Simulation summary

With PBEsol ΔSCF on r2SCAN+rVV10 geometries, we obtain for a C atom (bonded to 4 C; C-C 1.52 to 1.55 Å) of intact adsorbed 2,2,6,6-tetramethyl-3,5-heptanedione (enol) on pristine ruthenium (0001) substrate (at a coverage of 0.63/nm²) (remark: its lab check passed, but had no case like this) a C 1s core-level binding energy (CLBE, Fermi-level reference, aligned to one measured peak) of 284.95 eV.
With RPBE ΔSCF on r2SCAN+rVV10 geometries, we obtain for a C atom (bonded to 3 H and In; one of 2 alike) of intact adsorbed (3-dimethylaminopropyl)dimethylindium on pristine copper (111) substrate (at a coverage of 1.14/nm²) (remark: its lab check passed, but had no case like this; partly dissociated, with a bond stretched by over 18%; at best metastable, as a reacted form is lower) a C 1s core-level binding energy (CLBE, Fermi-level reference, aligned to one measured peak) of 282.79 eV.
With HSE06 ΔSCF on r2SCAN+rVV10 geometries, we obtain for a C atom (in C2H6HfN; bonded to 3 H and N; one of 2 alike) of the adsorbed product of the step O-H* + (O)2Hf(NMe2)2* → (O)3Hf(NMe2)* + HNMe2 (earlier: Hf(NMe2)4 binds at O-H and loses NMe2 as HNMe2, then the grafted group loses NMe2 as HNMe2 to another O-H) on (001)-oriented monoclinic HfO2 after surface hydroxylation (7.6 × 10¹⁴ OH/cm² in bridging sites) (at a coverage of 0.95/nm²) (remark: its lab check passed, but had no case like this; the product may have lower forms) an EB(C 1s) (adsorbate-free surface E_vac = 0, calibrated to one experimental line) of 290.23 eV.
Calculations on a C atom (bonded to 3 H and O) of intact adsorbed MeOH on pristine Cu2O (111) facet (at a coverage of 0.81/nm²) with HSE06 ΔSCF on r2SCAN+rVV10 geometries (remark: its lab check passed, but had no case like this; another termination may be more stable; the surface is metastable, as it has a lower form; includes a rearrangement of the slab; less sure, as electrons probably drifted into a level that the hole pulls down) yield an EB(C 1s) (adsorbate-free surface E_vac = 0, calibrated to one experimental line) of 292.13 eV.
Calculations on a C atom (in C5H7CuO2; bonded to 3 H and C; one of 2 alike) of the adsorbed product of the step Cu(acac)2 → Cu(acac)* + acac* on bare Al(111) (coverage 0.91 per nm²) with RPBE ΔSCF on r2SCAN+rVV10 geometries (remark: its lab check passed, but had no case like this; the product may have lower forms) yield a C 1s core-level binding energy (CLBE, Fermi-level reference, aligned to one measured peak) of 285.43 eV.
Calculations on a C atom (bonded to H and C, and to Al of the surface) of intact adsorbed C2H2 on pristine α-Al2O3(0001) (at a coverage of 0.73/nm²) with r2SCAN ΔSCF on r2SCAN+rVV10 geometries yield an EB(C 1s) (adsorbate-free surface E_vac = 0, calibrated to one experimental line) of 287.94 eV.
With RPBE ΔSCF on r2SCAN+rVV10 geometries, we obtain for a C atom (in C9H9O3Ru; bonded to O and Ru, and to Pt of the surface; C-O 1.17 Å, C-Ru 2.00 Å, C-surface Pt 2.04 Å) of the adsorbed product of the step Ru(dmbd)(CO)3 → C9H9O3Ru* + H* (Ru(dmbd)(CO)3 dissociates at a C-H bond of one of the diene's methyls; dmbd = 2,3-dimethylbutadiene) on Pt(111) slab with a p(2×2) array of O adatoms in threefold fcc positions (¼ monolayer) (at a coverage of 0.94/nm²) (remark: its lab check passed, but had no case like this; the program warned about the relaxation's electronic state; the product may have lower forms) a C 1s core-level binding energy (CLBE, Fermi-level reference, aligned to one measured peak) of 286.02 eV.
With r2SCAN ΔSCF on r2SCAN+rVV10 geometries, we obtain for a C atom (in a molecule with no bond to the surface; bonded to H, 2 C and Ru; one of 8 alike) of intact adsorbed Ru(EtCp)2 on β-Si3N4(0001) slab terminated by 6.0 NH2 and 6.0 NH per square nanometer of surface (at a coverage of 0.67/nm²) (remark: its lab check passed, but had no case like this) an EB(C 1s) (adsorbate-free surface E_vac = 0, calibrated to one experimental line) of 289.02 eV.
With r2SCAN ΔSCF on r2SCAN+rVV10 geometries, we obtain for a C atom (bonded to 3 H and C; one of 4 alike) of intact adsorbed Hf(OEt)4 on CH3-terminated amorphous SiO2 (4.1 Si-CH3 nm⁻²) (at a coverage of 0.34/nm²) (remark: its lab check passed, but had no case like this; one small patch, and a learned potential made the glass) an EB(C 1s) (adsorbate-free surface E_vac = 0, calibrated to one experimental line) of 289.41 eV.
Calculations on a C atom (bonded to H, 2 C and Ni; one of 6 alike) of intact adsorbed NiCp2 on CoSi2(111) (bare, Si-Co-Si termination) (at a coverage of 0.91/nm²) with PBEsol ΔSCF on r2SCAN+rVV10 geometries (remark: its lab check passed, but had no case like this; partly dissociated, with a bond stretched by over 18%) yield a C 1s core-level binding energy (CLBE, Fermi-level reference, aligned to one measured peak) of 284.37 eV.
With r2SCAN ΔSCF on r2SCAN+rVV10 geometries, we obtain for a C atom (in C6H14N; bonded to H, N and 2 C; C-N 1.48 Å, C-C 1.53 Å) of the adsorbed product of the step SiH3* → SiH2* + H* (earlier: SiH3(NiPr2) dissociates at its bond to NiPr2) on clean anatase TiO2(101) (at a coverage of 0.86/nm²) (remark: its lab check passed, but had no case like this; the product may have lower forms) an EB(C 1s) (adsorbate-free surface E_vac = 0, calibrated to one experimental line) of 290.36 eV.
With RPBE ΔSCF on r2SCAN+rVV10 geometries, we obtain for a C atom (bonded to 3 H and Si; one of 3 alike) of intact adsorbed SiMe3(NMe2) on pristine tantalum (110) substrate (at a coverage of 0.81/nm²) (remark: its lab check passed, but had no case like this; the hole is probably overscreened in this small cell; a charge-transfer final state, so the main line may lie higher) a C 1s core-level binding energy (CLBE, Fermi-level reference, aligned to one measured peak) of 285.23 eV.
Calculations on a C atom (in C7H11NZr; bonded to H, 2 C and Zr; one of 5 alike) of the adsorbed product of the step O-H* + O-Zr(C5H5)(NMe2)2* → (O)2Zr(C5H5)(NMe2)* + HNMe2 (earlier: ZrCp(NMe2)3 binds at O-H and loses NMe2 as HNMe2) on hydroxyl-covered hexagonal La2O3(0001) bearing 10.0 OH groups per square nanometer (at a coverage of 0.83/nm²) with r2SCAN ΔSCF on r2SCAN+rVV10 geometries (remark: its lab check passed, but had no case like this; one of several forms of this termination; the surface is metastable, as it has a lower form; the product may have lower forms; a little less sure, as it converged slowly) yield an EB(C 1s) (adsorbate-free surface E_vac = 0, calibrated to one experimental line) of 288.17 eV.
With PBEsol ΔSCF on r2SCAN+rVV10 geometries, we obtain for a C atom (in C2H6In; bonded to 3 H and In; C-In 2.17 Å) of the adsorbed product of the step O-H* + InMe3 → O-InMe2* + CH4 on hydroxylated bixbyite In2O3(111), with 3.4 bridging OH per nm² (coverage 0.56 per nm²) (remark: its lab check passed, but had no case like this; the product may have lower forms) an EB(C 1s) (adsorbate-free surface E_vac = 0, calibrated to one experimental line) of 288.43 eV.
With HSE06 ΔSCF on r2SCAN+rVV10 geometries, we obtain for a C atom (bonded to 3 F and C; C-F 1.33 to 1.37 Å, C-C 1.53 Å) of intact adsorbed hexafluoroacetylacetone (enol) on pristine MgO (100) facet (at a coverage of 0.71/nm²) (remark: its lab check passed, but had no case like this; at best metastable, as a reacted form is lower; a bond of the surface opens; less sure, as electrons probably drifted into a level that the hole pulls down) an EB(C 1s) (adsorbate-free surface E_vac = 0, calibrated to one experimental line) of 296.81 eV.
With PBEsol ΔSCF on r2SCAN+rVV10 geometries, we obtain for a C atom (in C4H13N2Si; bonded to 3 H and N; C-N 1.49 Å; one of 2 alike) of reacted SiH(NMe2)3 (split into C4H13N2Si (on Ga and N) and C2H6N (on Ga)) on bare GaN(10-10) (coverage 1.01 per nm²) (remark: its lab check passed, but had no case like this; other products may be lower) an EB(C 1s) (adsorbate-free surface E_vac = 0, calibrated to one experimental line) of 290.98 eV.